First-principles data

PBE gives TiTaSiGe (010) [Cm, monoclinic] (slab thickness = 7.1 Å) an average nearest-neighbor distance ⟨d_NN⟩ of 2.521 Å, a slab thickness between the outermost nuclei of 5.690 Å and a minimum interatomic distance of 2.470 Å.